r²SCAN-D4/SMD//B3LYP-D4 gives the reaction HF + Si(OH)3(Si(GeH3)(SiH3)2) → SiF(OH)3 + SiH(GeH3)(SiH3)2 in aqueous solution (undissociated species, c = 1 mol/L, pure H2O as implicit solvent only) (remark: checked against only a few measurements; the continuum hydrates HF too weakly) a reaction free energy at 25 °C of -146.7 kJ/mol.
ωB97M-V//ωB97X-D3(BJ) predicts that the gas-phase addition MoO2(C5H7O2)2 + N2H4 → MoO(NH2NH)(C5H7O2)2(OH) (acac: acetylacetonate) (remark: not checked against measurements) has an enthalpy of reaction at 298 K of -12.9 kJ/mol, a Gibbs free energy of the products relative to the reactants at 100 °C and 1 bar of 54.4 kJ/mol, a Gibbs free energy of the products relative to the reactants at 200 °C and 1 bar of 72.5 kJ/mol, a Gibbs free energy of the products relative to the reactants at 300 °C and 1 bar of 90.4 kJ/mol and a Gibbs free energy of the products relative to the reactants at 400 °C and 1 bar of 108.2 kJ/mol.
r²SCAN with a full core hole predicts that an O atom (neighbours Ga at 1.88 Å (which has 4 O), Ga at 1.89 Å (5 O), Ga at 1.91 Å (5 O)) in In-Ga-O in the amorphous phase (In:Ga at. ratio 1:5) (quenched, defect-free, sample ID 5, 1 eV broadening applied, energy calibrant: measured ZnO peak) (remark: such values missed their lab check; a learned potential made the glass) has an O K-edge absorption onset at a cross section of 0.25 Mb of 532.95 eV, an E_centroid (O K-edge XAS, 528–548 eV) of 539.01 eV and an O K-edge absorption peak energy (single peak) of 534.7 eV.
LAK on r²SCAN geometries gives a Zn atom (bonded to 4 O; 3.98 Å from the defect) at an O vacancy holding one H (charge +1; as H on metal; the missing O was bonded to 2 Ga and 1 Zn; nearest metals Ga at 1.7 Å, Zn at 1.8 Å, Ga at 3.0 Å, Zn at 3.3 Å and Ga at 3.5 Å) in Ga-Zn-O in the amorphous phase (Ga:Zn at. ratio 2:1) (remark: such values missed their lab check; a learned potential made the glass) a ⁶⁷Zn NQCC (C_Q) of 15.8 MHz.
r²SCAN gives an O atom (bonded to 1 In and 2 Ga; 3.52 Å from the defect) at interstitial H (charge -1; as a hydroxyl; nearest metals In at 2.6 Å, Ga at 2.6 Å, In at 2.6 Å, In at 2.6 Å and Ga at 2.9 Å) in amorphous mixed oxide of indium, gallium and zinc in the atomic proportions 3:2:1 (remark: such values missed their lab check; a learned potential made the glass; it may ionize in a larger cell; metals trap two of the electrons, and in HSE06 such forms are almost never as stable as charge +1; the sign means little, as η is near 1) a C_Q(¹⁷O) of 4.59 MHz and an asymmetry ηQ of the quadrupole coupling tensor of 0.99.
PBE0-D3(BJ)//ωB97X-D3(BJ) predicts that the entrance-channel complex of gas-phase protonolysis, Sn(N(CH3)2)4 + HCOOH → Sn(N(CH3)2)3(HCOO) + HN(CH3)2 (multiplicity = 1) (remark: not checked against measurements) has an enthalpy change from the free reactants at 298 K of -57.0 kJ/mol.
RPBE on r²SCAN geometries gives one impact of a neutral 25 eV Ar atom on F-covered W(110) (14.2 F nm⁻², added to the bare surface) (normal incidence (polar angle 0°), impact parameter 0.1 Å to the highest atom (F), 0.08 Å to F 1.6 Å above the top and 1.37 Å to W at the top, slab temperature 0 K, at the force maximum on the projectile) (remark: not checked against measurements; one trajectory, not a mean) a potential energy relative to the slab at rest and the projectile at infinity of 11.33 eV.
r²SCAN+rVV10 gives a short-circuited stack of SrO-terminated SrRuO3(001) bottom electrode, tetragonal P4mm PbTiO3 (001) film and Ag(001) top electrode (film of 17 cation planes, TiO2-terminated on both sides, cubic SrRuO3 perovskite and fcc silver adopting the film's in-plane lattice, abrupt single-domain model, polarized away from the top interface, planes counted from the interface P points away from) (remark: not checked against measurements; the top electrode is strained by up to 5.0%) a Fermi-level density of states of cation layer 13 of 0.11 per eV per cation, a Fermi-level density of states of cation layer 14 of 0.0028 per eV per cation, a Fermi-level density of states of cation layer 15 of 0.35 per eV per cation, a Fermi-level density of states of cation layer 16 of 0.0045 per eV per cation and a Fermi-level density of states of cation layer 17 of 0.25 per eV per cation.
rev-vdW-DF2 predicts that a single iridium solute atom on a substitutional site 4.5 Å below the (111) surface of palladium has a z(Ir) − z(top atoms of clean surface) of -4.50 angstrom, an Ir displacement from the ideal lattice site of 0.01 angstrom, an Ir–Pd nearest-neighbour distance of 2.72 angstrom, an Ir Bader charge of 0.01 e and a maximum host-atom displacement of 0.04 angstrom.
optB88-vdW//rev-vdW-DF2 predicts that the reaction 5 NiAl(s) + Ni(PF3)4(g) → 4 AlF3(s) + 3 Ni2P(s) + AlP(s) (remark: this method missed its lab check, putting depositions too far uphill) has a thermodynamic driving force as ΔG of reaction at 200 °C, each gas at 1 bar of -18.45 eV, a thermodynamic driving force as ΔG of reaction at 300 °C, each gas at 1 bar of -18.12 eV and a thermodynamic driving force as ΔG of reaction at 400 °C, each gas at 1 bar of -17.79 eV.
RPBE on r²SCAN geometries gives a tantalum-on-silicon substitution in hexagonal NbSi2 (P6222, #180) (element-rich limits at μi = μi(pure element) or where a vacancy formation energy reaches zero, other compounds neglected) (remark: not checked against measurements) a solution energy of Ta under Nb-rich conditions, relative to bulk Ta of 1.14 eV and a solution energy of Ta under Si-rich conditions, relative to bulk Ta of 1.93 eV.
transition-state theory on r²SCAN on r²SCAN+rVV10 geometries gives one CO2 molecule in TiSi2O6 glass (remark: not checked against measurements; a learned potential made the glass; may hold only below about 10^3 Pa; for the intact gas, which may also react with the glass; uncertain by an order of magnitude or more; a real film may be far more permeable; in some cells counted from a lower form of the glass) a dilute-gas permeability at 25 °C (log10 of the value in mol/(m s Pa), median of 5 cells) of -37.3.
r²SCAN gives Ge-doped Zn2SnO4 (P4122) with 3.12% of the Zn sites substituted (7.7×10²⁰ cm⁻³) (neutral dopant in a periodic supercell, site coordinated by 6 O, undoped r2SCAN lattice parameters, site symmetry 2, without SOC) (remark: not checked against measurements; another form is close in energy, and other methods may prefer it) an electron–dopant scattering potential (rms matrix element × cell volume) for states 0.63 Å⁻¹ apart and 1.11 eV from the band edge of 120 eV Å³.
PBEsol on rescaled r²SCAN geometries predicts that a free-standing 1.06 nm thick (100) film of cubic TiN (Fm-3m, #225) (slab of 5 atomic layers, ordered F adlayer (5.6 atoms/nm²) on the top surface, 300 K, transport along [001]) (remark: not checked against measurements) has a ballistic Landauer conductance per unit width at μ − EF = -0.2 eV of 12.0 G₀/nm, a ballistic Landauer conductance per unit width at μ − EF = -0.1 eV of 12.4 G₀/nm, a ballistic Landauer conductance per unit width at μ − EF = +0.1 eV of 14.3 G₀/nm and a ballistic Landauer conductance per unit width at μ − EF = +0.2 eV of 14.6 G₀/nm.
PBEsol gives layered hexagonal (held flat) ZnO with Ca on 8.33% of the cation sites (clamped to the wurtzite phase's (0001) plane at +1% biaxial strain, one quasi-random Zn44Ca4O48 cell) (remark: not checked against measurements) an energy difference from the wurtzite film, E − E_film(wurtzite) of 173.9 meV per formula unit.
rev-vdW-DF2 gives F out-diffusion at the Ir(111) surface (the most weakly bound atom of an adsorbed layer of 5.2 F atoms/nm² (3 per cell), with the others left on the surface, from its most stable site 2.15 to 4.3 Å deep to that on the surface) (remark: not checked against measurements; metastable, as a structure with a displaced host atom lies over 1 eV lower; the saddle leads to a state with a displaced host atom; the saddle leads to a state with another adatom moved; not the effective barrier, as the route passes a lower minimum that would trap the atom) a transition-state energy relative to the initial state, excluding zero-point energy of 0.01 eV.
r²SCAN+rVV10 predicts that the reaction In-O + NH3 → In-NH2 + H-O of one molecule with one In-O bond in InGaZnO4 glass (at one representative 2.14 Å In–O bond, attacked In coordinated by 6 O, leaving O by 1 Ga and 2 In at 120° and 131° to that bond) (remark: barely checked against measurements; a learned potential made the glass; other bonds change too; probably about 0.2 eV too low, to judge by coupled cluster on molecules; the search is unsure in glasses with a metal) has a relative TS energy ΔETS (w.r.t. the gas-phase reactant and guest-free glass) of 2.06 eV and a ΔE‡ relative to the molecule's lowest minimum beside the bond of 0.42 eV.
r²SCAN with semicore states predicts that an O atom (bonded to 2 In and 2 Zn at 1.99 to 2.19 Å) in amorphous In-Zn oxide (In:Zn = 1:2) (defect-free, quenched sample 3) (remark: such values missed their lab check; a learned potential made the glass) has a C_Q(¹⁷O) of -2.82 MHz.
r²SCAN gives a Ga atom (bonded to 4 O; 2.63 Å from the defect) at interstitial H (charge +1; as a hydroxyl; nearest metals Ga at 2.6 Å, In at 2.7 Å, In at 2.7 Å, Zn at 3.2 Å and Ga at 3.2 Å) in amorphous In-Ga-Zn oxide (In:Ga:Zn = 2:3:1) (remark: such values missed their lab check; a learned potential made the glass; includes a lasting rearrangement of the glass) a quadrupole interaction constant C_Q of the ⁷¹Ga nucleus of 15.9 MHz and an asymmetry ηQ of the quadrupole coupling tensor of 0.80.
optB86b-vdW on r²SCAN geometries predicts that Sb on Al's site in RhAl (Pm-3m) (rich limits set by the pure elements or spontaneous vacancies, ignoring other compounds) (remark: not checked against measurements) has a solution energy of Sb under Rh-rich conditions, relative to bulk Sb of 1.23 eV and a solution energy of Sb under Al-rich conditions, relative to bulk Sb of 2.97 eV.
r²SCAN ΔSCF on HSE06 geometries gives an O atom (bonded to 2 Si at 1.61 to 1.63 Å with an angle of 136°; 3.3 Å from the defect's centre; 1.4 Å into the amorphous SiO2 from the interface) at a Ge dangling bond (backed by two Si and one Ge) (charge 0; spin moment 1 μB; 0.9 Å into the Si0.5Ge0.5 from the interface) in a stack of SiO2/relaxed Si0.5Ge0.5(001) (remark: atoms' shifts narrowly missed their lab check; one small model of the interface; the alloy is an ordered stand-in; the mean of any spin-split line) a ΔBE (O 1s, same atom, with defect minus without) of -0.05 eV.
DD-PBE0 on HSE06 geometries gives C on Si's site next to P on Si's site in 4H-SiC (P63mc) (4H polytype, charge 0, spin 1/2, on the quasi-cubic site of Si and the quasi-cubic site of Si, about C1 symmetry, nucleus: P with 4 C at 1.71 to 1.84 Å, part of the defect, 3.53 Å from the atom with the most spin) (remark: this charge is never the stable one; the isotropic part lacks core polarization) an isotropic ³¹P hyperfine coupling constant of -7.42 MHz and a ³¹P anisotropic hyperfine coupling constant b (A∥ = a + 2b) of -0.50 MHz.
r²SCAN+rVV10 predicts that an S atom (in CH3S; bonded to C, and to 3 Rh of the surface) of reacted MeSH (split into CH3S (on Rh) and H (on Rh)) on adsorbate-free Rh(111) (surface coverage 1.01 nm⁻²) (remark: other products may be lower) has a d_S-C of 1.81 angstrom, a shortest S–Rh_surf bond distance of 2.21 angstrom, a longest S–Rh bond length to the surface of 2.22 angstrom and a height z (z = 0 at the top heavy atom of the adsorbate-free surface) of 1.6 angstrom.
r²SCAN on HSE06 geometries predicts that C on O's site next to Zr on Hf's site in monoclinic HfO2 (P21/c) (charge -1, spin 1/2, on the O site with 4 Hf at a mean 2.20 Å, about C1 symmetry, nucleus: O with 4 Hf at 2.15 to 2.23 Å, 2.68 Å from the atom with the most spin) (remark: this charge is never the stable one; in a test radical the isotropic part was over 25% off the all-electron value) has a ¹⁷O A_iso of -13.8 MHz and an anisotropic ¹⁷O hyperfine coupling constant b (A∥ = a + 2b) of -5.84 MHz.
r²SCAN gives an iron-on-hafnium substitution in tetragonal HfSiO4 (I41/amd, #141) (lowest-energy structure taken separately for each charge) (remark: the supercell may bias an open shell's anisotropy; not checked against measurements) a lowest diagonal component of the elastic dipole tensor in its principal axes, for charge state -1 and a Fermi level at the valence band edge (positive if it swells the crystal) of -4.5 eV, an elastic dipole P_mid (intermediate eigenvalue, positive for outward expansion of the crystal), charge -1, EF = VBM of -4.5 eV and a maximum eigenvalue of the elastic dipole tensor Pij for q = -1 and EF = E_VBM (positive = expansive) of -0.1 eV.
HSE06 gives the oxygen-yttrium pair (O_i–Y_Al) in sapphire (Al2O3) (lowest-energy structure taken separately for each charge) (remark: the supercell may bias an open shell's anisotropy; not checked against measurements) a gradient of formation energy against tensile biaxial strain, (001) plane, charge +1, p-type limit (EF at VBM) of -582 meV/%, a strain sensitivity of the defect formation energy under [100] uniaxial tensile stress, signed minimum over orientations (q = +1, Fermi level at VBM) of -238 meV/% and an upper limit over orientations of the formation energy vs. tensile strain slope, uniaxial stress along [100], charge +1, Fermi energy at the valence band edge of -153 meV/%.
r²SCAN+rVV10 predicts that the band of the Si-O stretch of OH bonded to Si (mixed with the motion of the slab's own bonds; one mode per cell) at the reacting site after the step O-HfBr3* + H2S → O-HfBr2(SH)* + HBr (earlier: HfBr4 binds at O-H and loses Br as HBr) on SiO2(101) (α-cristobalite, 4.9 single silanols/nm²) (1.6 nm² per periodic cell) (remark: the product may have lower forms) has an average bond length for the stretching mode of 1.615 angstrom, a bond-parallel Cartesian force constant k∥ between the two bonded atoms of 28.2 eV/Å² and a share of the assigned vibration in the band of 71 %.
PBEsol gives the band of the C-H stretch of CH bonded to two C and two Mo (mixed with the antisymmetric C-H stretch of CH3 bonded to C; one mode per cell) at the reacting site after the step Pt(MeCp)Me3 → Pt(MeCp)Me2* + Me* on adsorbate-free Mo(110) (1.1 nm² per periodic cell) (remark: other bonds also changed, which the equation doesn't show; the product may have lower forms) an average bond length for the stretching mode of 1.101 angstrom.
transition-state theory on r²SCAN+rVV10 predicts that the reaction Si-Si + H2S → Si-SH + H-Si of one molecule with one Si-Si bond in hydrogenated amorphous silicon carbide (SiC:H) with 42% H (modelled as Si40C44H60) (at one 2.39 Å bond picked as typical, with the attacked Si bonded to 1 H, 2 C and 1 Si, and the leaving Si to 2 C and 2 Si at angles of 95°, 115° and 130° to the bond) (remark: not checked against measurements; the glass is a bond-switching model; other bonds change too; may be several orders of magnitude too high; no tunnelling or back reaction) has an intrinsic rate constant at 25 °C with the molecule in place at the bond (log10 of the value in s⁻¹) of -29.7 and a log10 of the reaction rate per bond in s⁻¹ at 25 °C, in equilibrium with the gas at 1 bar of -45.0.
PBEsol on r²SCAN geometries gives interstitial Fe in Ti2CN (I41/amd) (an ordered alloy) a Fe magnetic moment of 0 μ_B.
r²SCAN ΔSCF gives the hydrogen-vacancy pair (H_i–V_Ga) in GaP (charge -2, atom: P with 1 H at 1.42 Å and 3 Ga at 2.36 Å, 1.4 Å from the defect) (remark: such values missed their lab check, which had only other elements; one k-point can split like atoms by about 0.3 eV) a P 2p BE shift vs. pristine crystal of -0.14 eV, an initial-state P 2p binding-energy shift with respect to the pristine crystal of -0.35 eV and a core-hole screening component of the phosphorus 2p XPS chemical shift vs. the defect-free crystal of 0.21 eV.
HSE06 predicts that Y on Zr's site in ZrSiO4 (I41/amd) (charge +1, spin 1, about C1 symmetry, nucleus: Zr with 8 O at 2.06 to 2.31 Å, 7.08 Å from the atom with the most spin) has an e²qQ/h (⁹¹Zr) of -22.3 MHz, an asymmetry of the EFG tensor of 0.55, a Voronoi spin population of the atom of -0.014 electrons, a spin-up minus spin-down s occupation in the atom's PAW sphere of -0.002 electrons, a net p-electron spin within the atom's projector augmented-wave sphere of -0.001 electrons and an atomic d spin population ρd (PAW sphere) of -0.010 electrons.